reaction Ru(C6H6)(tmm)* → Ru(C6H6)* + tmm* on Ru(0001) precovered with 7.5 NH per nm², 1.59 nm² cell, tmm: trimethylenemethane
functional: optB88-vdW//rev-vdW-DF2
remark: the same calculation in rev-vdW-DF2 missed its lab check on clean surfaces' barriers; the layer has a lower arrangement that the search missed; the barrier may be too high, as the path starts above the reactants' lowest state; the clean surface's value is doubtful; it binds differently on the clean surface
transition-state destabilization relative to the clean surface, both energies referenced to the gas (positive = less stable): 1.06 eV

the reaction O2* → 2 O* on Rh(211) precovered with 1.7 hfac per nm², 1.78 nm² cell, hfac: hexafluoroacetylacetonate
functional: rev-vdW-DF2
remark: this method missed its lab check on clean surfaces' barriers; the layer has a lower arrangement that the search missed; the search may have missed a lower arrangement of the layer; the clean surface's cell may differ in width
transition-state destabilization relative to the clean surface, both energies referenced to the gas (positive = less stable): 0.19 eV

dissociation of adsorbed NH3 to adsorbed NH2 and H on Ir(211) with 1.6 preadsorbed acetylacetonate ligands per nm², 1.82 nm² cell, acac: acetylacetonate
functional: r²SCAN+rVV10//rev-vdW-DF2
remark: the same calculation in rev-vdW-DF2 missed its lab check on clean surfaces' barriers; the layer has a lower arrangement that the search missed; counts from the reactant's rearranged layer; the search may have missed a lower arrangement of the layer; the clean surface's cell may differ in width
transition-state destabilization relative to the clean surface, both energies referenced to the gas (positive = less stable): 0.26 eV

MoCl5* → MoCl4* + Cl* on Mo(110) precovered with 14.3 Al/nm², A = 1.12 nm²
functional: r²SCAN+rVV10//rev-vdW-DF2
remark: the same calculation in rev-vdW-DF2 missed its lab check on clean surfaces' barriers; the clean surface's value is doubtful
transition-state destabilization relative to the clean surface, both energies referenced to the gas (positive = less stable): 2.09 eV

reaction Al(C2H5)3* → Al(C2H5)2* + C2H5* on Al/Ni-terminated NiAl(110) precovered with 2.4 dmap per nm², 1.64 nm² cell, dmap: 1-dimethylamino-2-propoxide
functional: r²SCAN+rVV10//rev-vdW-DF2
remark: the same calculation in rev-vdW-DF2 missed its lab check on clean surfaces' barriers; the layer has a lower arrangement that the search missed; the saddle has no imaginary mode on a rigid slab; it binds differently on the clean surface; the clean surface's cell may differ in width
transition-state destabilization relative to the clean surface, both energies referenced to the gas (positive = less stable): 1.18 eV

reaction Ru(dmbd)(CO)3* → Ru(CH3C(CH2)C(CH2)CH2)(CO)3* + H* on Al-terminated RuAl(100) precovered with 1.2 dmbd per nm², 1.61 nm² cell, dmbd: 2,3-dimethylbutadiene
functional: rev-vdW-DF2
remark: this method missed its lab check on clean surfaces' barriers; the barrier may be far too high, as the path may not begin at the reactant's lowest pose; it binds differently on the clean surface
transition-state destabilization relative to the clean surface, both energies referenced to the gas (positive = less stable): 0.78 eV